[r2SCAN + T-matrix and Boltzmann transport] diamond (C), substitutional Zn atom (Zn_C), charge state -2, free-carrier scattering neglected (remark: this method missed its lab check on dopants that give free carriers; rough, as it's largely extrapolated to long waves): lattice thermal conductivity κL (300 K, 1e21 defects/cm³) = 170 W m-1 K-1
[PBEsol (partly with r2SCAN force constants) + T-matrix and Boltzmann transport] BN (F-43m), Be on B's site, charge -1, no free-carrier scattering, 1e20 defects/cm³ (remark: the same calculation in r2SCAN missed its lab check on dopants that give free carriers): lattice thermal conductivity κL at 300 K in the mass-only approximation for defect scattering = 863 W m-1 K-1
[HSE06 (partly with r2SCAN force constants) + T-matrix and Boltzmann transport] β-Si3N4, O interstitial defect (O_i), neutral, defect concentration 1 × 10²⁰ cm⁻³ (remark: the same calculation in r2SCAN missed its lab check; this method makes the pure crystal's conductivity far too high): in-plane (⊥ c) lattice thermal conductivity at 300 K = 101 W m-1 K-1, c-axis lattice thermal conductivity κL at 300 K = 201 W m-1 K-1
[HSE06 (partly with r2SCAN force constants) + T-matrix and Boltzmann transport] zincblende Ge0.5Si0.5, B at the Ge position (B_Ge), ordered structure, -1 charge state, defect concentration 1×10²⁰ cm⁻³, electron-phonon scattering neglected (remark: the same calculation in r2SCAN missed its lab check on dopants that give free carriers; the real, disordered material conducts heat much less well): lattice thermal conductivity κL at 300 K for a boundary mean free path of 20 nm = 8.22 W m-1 K-1, lattice thermal conductivity κL at 300 K for a boundary mean free path of 100 nm = 18.6 W m-1 K-1, lattice thermal conductivity κL at 300 K for a boundary mean free path of 1000 nm = 41.7 W m-1 K-1
[r2SCAN + T-matrix and Boltzmann transport] zinc-blende InAs (F-43m), F on As's site, charge +2, F relaxed off the site, no free-carrier scattering (remark: this method missed its lab check on dopants that give free carriers; the defect's scattering is probably a little low; the host's gap nearly or wholly closes in this functional; rough, as a distortion around the defect is nearly unstable): phonon thermal conductivity at 300 K and a defect density of 1 × 10¹⁷ cm⁻³ = 24.0 W m-1 K-1, phonon thermal conductivity at 300 K and a defect density of 1 × 10¹⁸ cm⁻³ = 22.4 W m-1 K-1, κL at 300 K with 1 × 10¹⁹ defects/cm³ = 16.0 W m-1 K-1, lattice contribution to the thermal conductivity at 300 K with 1 × 10²⁰ defects per cm³ = 7.84 W m-1 K-1, lattice thermal conductivity κL (300 K, 1e21 defects/cm³) = 3.06 W m-1 K-1
[r2SCAN + T-matrix and Boltzmann transport] 3C-GaP, N at the P position (N_P), neutral, defect concentration 1 × 10²⁰ cm⁻³ (remark: this method missed its lab check): lattice thermal conductivity κL at 300 K in the mass-only approximation for defect scattering = 98.6 W m-1 K-1, κL (300 K, defect IFC perturbation only) = 80.2 W m-1 K-1
[HSE06 (partly with r2SCAN force constants) + T-matrix and Boltzmann transport] ZnInGaO4 (R3m), Nb on Zn's site, ordered model, charge +3, no free-carrier scattering, averaged over directions (remark: the same calculation in r2SCAN missed its lab check on dopants that give free carriers; the defect's scattering is probably a little low; the real, disordered material conducts heat much less well): phonon thermal conductivity at 300 K and a defect density of 1 × 10¹⁷ cm⁻³ = 25.4 W m-1 K-1, phonon thermal conductivity at 300 K and a defect density of 1 × 10¹⁸ cm⁻³ = 25.2 W m-1 K-1, κL at 300 K with 1 × 10¹⁹ defects/cm³ = 23.6 W m-1 K-1, lattice contribution to the thermal conductivity at 300 K with 1 × 10²⁰ defects per cm³ = 17.8 W m-1 K-1, lattice thermal conductivity κL (300 K, 1e21 defects/cm³) = 9.40 W m-1 K-1
[HSE06 (partly with r2SCAN force constants) + T-matrix and Boltzmann transport] wurtzite GaN (P6_3mc), Fe at the Ga position (Fe_Ga), orientation-averaged, defect charge +1, spin moment 4 μB, concentration 1·10²⁰ cm⁻³, neglecting scattering by free electrons and holes (remark: the same calculation in r2SCAN missed its lab check on dopants that give free carriers; leaves out scattering by the defect's spin or reorientation; from a small supercell, whose images affect the defect strongly): lattice thermal conductivity κL at 300 K in the mass-only approximation for defect scattering = 222 W m-1 K-1
[PBEsol (partly with r2SCAN force constants) + T-matrix and Boltzmann transport] 4H-SiC (P63mc), Se on C's site, 4H polytype, hexagonal (h) C site, charge +2, no free-carrier scattering, 1e20 defects/cm³ (remark: the same calculation in r2SCAN missed its lab check on dopants that give free carriers; the defect's scattering is probably a little low): in-plane (⊥ c) lattice thermal conductivity at 300 K = 172 W m-1 K-1, c-axis lattice thermal conductivity κL at 300 K = 154 W m-1 K-1
[HSE06 (partly with r2SCAN force constants) + T-matrix and Boltzmann transport] w-AlN, vanadium at the Al position, q = +2, defect density 1×10²⁰ cm⁻³, without phonon-carrier scattering (remark: the same calculation in r2SCAN missed its lab check on dopants that give free carriers; the defect's scattering is probably a little low): in-plane (⊥ c) lattice thermal conductivity at 300 K = 218 W m-1 K-1, c-axis lattice thermal conductivity κL at 300 K = 199 W m-1 K-1
[r2SCAN + T-matrix and Boltzmann transport] cubic AlAs, vanadium at the Al position, neutral defect with 2 unpaired electrons, concentration 1 × 10²⁰ cm⁻³ (remark: this method missed its lab check; leaves out scattering by the defect's spin or reorientation): lattice thermal conductivity κL at 300 K for a boundary mean free path of 20 nm = 8.11 W m-1 K-1, lattice thermal conductivity κL at 300 K for a boundary mean free path of 100 nm = 19.3 W m-1 K-1, lattice thermal conductivity κL at 300 K for a boundary mean free path of 1000 nm = 38.9 W m-1 K-1
[r2SCAN + T-matrix and Boltzmann transport] cubic BAs, Sb at the As position (Sb_As), neutral, defect concentration 1 × 10²⁰ cm⁻³ (remark: this method missed its lab check): lattice thermal conductivity κL at 300 K for a boundary mean free path of 20 nm = 20.8 W m-1 K-1, lattice thermal conductivity κL at 300 K for a boundary mean free path of 100 nm = 63.5 W m-1 K-1, lattice thermal conductivity κL at 300 K for a boundary mean free path of 1000 nm = 142 W m-1 K-1
[PBEsol (partly with r2SCAN force constants) + T-matrix and Boltzmann transport] α-Ga2O3, C at the Ga position (C_Ga), orientational average, C in an off-center position, net defect charge +1, free-carrier scattering omitted (remark: the same calculation in r2SCAN missed its lab check on dopants that give free carriers; the defect's scattering is probably a little low): phonon thermal conductivity at 300 K and a defect density of 1 × 10¹⁷ cm⁻³ = 15.2 W m-1 K-1, phonon thermal conductivity at 300 K and a defect density of 1 × 10¹⁸ cm⁻³ = 15.2 W m-1 K-1, κL at 300 K with 1 × 10¹⁹ defects/cm³ = 14.8 W m-1 K-1, lattice contribution to the thermal conductivity at 300 K with 1 × 10²⁰ defects per cm³ = 12.3 W m-1 K-1, lattice thermal conductivity κL (300 K, 1e21 defects/cm³) = 6.49 W m-1 K-1
[r2SCAN + T-matrix and Boltzmann transport] zinc-blende BP (F-43m), C on P's site, charge -1, no free-carrier scattering, 1e20 defects/cm³ (remark: this method missed its lab check on dopants that give free carriers): lattice thermal conductivity κL at 300 K in the mass-only approximation for defect scattering = 369 W m-1 K-1, κL (300 K, defect IFC perturbation only) = 424 W m-1 K-1
[r2SCAN + T-matrix and Boltzmann transport] rocksalt MgO, Cu at the Mg position (Cu_Mg), q = -1, defect density 1×10²⁰ cm⁻³, without phonon-carrier scattering (remark: this method missed its lab check on dopants that give free carriers; the defect's scattering is probably a little low): lattice thermal conductivity κL at 300 K for a boundary mean free path of 20 nm = 17.5 W m-1 K-1, lattice thermal conductivity κL at 300 K for a boundary mean free path of 100 nm = 27.4 W m-1 K-1, lattice thermal conductivity κL at 300 K for a boundary mean free path of 1000 nm = 35.8 W m-1 K-1
[HSE06 (partly with r2SCAN force constants) + T-matrix and Boltzmann transport] bixbyite In2O3 (Ia-3), Zn interstitial defect (Zn_i), q = +2, defect density 1×10²⁰ cm⁻³, without phonon-carrier scattering (remark: the same calculation in r2SCAN missed its lab check on dopants that give free carriers; the defect's scattering is probably a little low): κL (300 K, massless defect, IFC perturbation only) = 9.40 W m-1 K-1